First-principles data

Compound & Symmetry & Case & Method & Remark & Activation energy for diffusion with a frozen-in vacancy concentration [eV] \\
\hline
intermetallic ScAl & Pm$\bar{3}$m & vacancy-mediated migration of Mn, Al-site substitutional–vacancy pair, vacancy also on the Al site & r2SCAN & this method missed its lab check; the whole cell distorts, so it may depend on the cell's size; an upper bound & 2.78 \\